r2SCAN meta-GGA run on 3C-SiC, pair made of a C-on-Si antisite defect and a C-on-Si antisite defect, 3C polytype, charge state +1, point group Cs finished: mean distance from C to 3 C neighbours (for the defect's C with the shorter distance to its nearest C) = 1.538 Å, bond length C-C (the 4th shortest at the defect) = 1.573 Å, net spin moment = 1 μB